DFT results

## La3Fe2Ge4 (C2/m, monoclinic), +2.4% shear deformation between [100] and [010]
DFT-PBEsol results
average nearest-neighbour interatomic distance: 2.582 angstrom
minimum first-shell distance around Ge: 2.334 angstrom
largest Ge–ligand distance in the first coordination shell: 2.370 angstrom

## Pt3Ag5 (Cmmm, orthorhombic), +6.75% shear deformation between [100] and [010]
DFT-r2SCAN results
average nearest-neighbour interatomic distance: 2.765 angstrom
minimum first-shell distance around Pt: 2.758 angstrom
largest Pt–ligand distance in the first coordination shell: 3.003 angstrom

## Mn3AlB4 (Pmmm, orthorhombic), ε_biax = +2% in the (001) plane, all other strains zero
DFT-PBEsol results
average nearest-neighbour interatomic distance: 1.966 angstrom
minimum first-shell distance around B: 1.734 angstrom
largest B–ligand distance in the first coordination shell: 1.746 angstrom

## HfPtGe (Pnma), on the lattice of WPtGe
DFT-r2SCAN results
average nearest-neighbour interatomic distance: 2.502 angstrom
average of the 13 shortest interatomic distances from the Hf site: 2.884 angstrom

## In6WO12 (R-3, rhombohedral), under uniaxial strain of +3.6% in the [0001] direction, other dimensions fixed
DFT-r2SCAN results
average nearest-neighbour interatomic distance: 2.033 angstrom
minimum first-shell distance around In: 2.084 angstrom
largest In–ligand distance in the first coordination shell: 2.336 angstrom

## Ag2TcF6 (P-3m1, trigonal), keeping the Na2TcF6 lattice
DFT-r2SCAN results
average nearest-neighbour interatomic distance: 2.065 angstrom
average of the 3 shortest interatomic distances from the Ag site: 2.519 angstrom

## PdZnO2 (R-3m, rhombohedral), +5.4% shear deformation between [1-100] and [0001]
DFT-r2SCAN results
average nearest-neighbour interatomic distance: 1.951 angstrom
minimum first-shell distance around O: 1.928 angstrom
largest O–ligand distance in the first coordination shell: 2.065 angstrom

## MgRu4Ga3 (R-3m, rhombohedral), keeping the MgCo4Ga3 lattice
DFT-r2SCAN results
average nearest-neighbour interatomic distance: 2.453 angstrom
Ru-site bond distance averaged over the first neighbor shell: 2.580 angstrom

## Fe4Co2SiGe (P-4m2), +2.25% shear strain between [001] and [100]
DFT-r2SCAN results
average nearest-neighbour interatomic distance: 2.402 angstrom
minimum first-shell distance around Fe: 2.396 angstrom
largest Fe–ligand distance in the first coordination shell: 2.874 angstrom

## InGa3Sb2As2 (P3m1, trigonal), under uniaxial strain of +3.6% in the [1-100] direction, other dimensions fixed
DFT-r2SCAN results
average nearest-neighbour interatomic distance: 2.593 angstrom
minimum first-shell distance around Sb: 2.645 angstrom
largest Sb–ligand distance in the first coordination shell: 2.758 angstrom

## carbon diselenide (CSe2) (P42/mnm, tetragonal), +0.75% shear deformation between [110] and [001]
HSE06+D3 results
average nearest-neighbour interatomic distance: 1.686 angstrom
minimum first-shell distance around C: 1.686 angstrom
largest C–ligand distance in the first coordination shell: 1.686 angstrom

## AsS2 (C2/m, monoclinic), under uniaxial strain of +2% in the [010] direction, other dimensions fixed
HSE06+D3 results
average nearest-neighbour interatomic distance: 2.160 angstrom
minimum first-shell distance around S: 2.051 angstrom
largest S–ligand distance in the first coordination shell: 2.214 angstrom

## SrMg5P4 (P-3m1, trigonal), +2.25% shear deformation between [11-20] and [0001]
DFT-HSE06 results
average nearest-neighbour interatomic distance: 2.629 angstrom
minimum first-shell distance around P: 2.547 angstrom
largest P–ligand distance in the first coordination shell: 2.918 angstrom

## Pd2Si3 (P63/mmc, hexagonal), keeping the Pd2Ge3 lattice
DFT-PBEsol results
average nearest-neighbour interatomic distance: 2.540 angstrom
Si-site bond distance averaged over the first neighbor shell: 2.639 angstrom

## InSiS3 (P-31m, trigonal), under uniaxial strain of +3% in the [1-100] direction, other dimensions fixed
HSE06+D3 results
average nearest-neighbour interatomic distance: 2.239 angstrom
minimum first-shell distance around Si: 2.131 angstrom
largest Si–ligand distance in the first coordination shell: 2.241 angstrom

## LaNi4Si (Cmmm), on the lattice of LaNi4Co
DFT-r2SCAN results
average nearest-neighbour interatomic distance: 2.489 angstrom
average of the 8 shortest interatomic distances from the Si site: 2.420 angstrom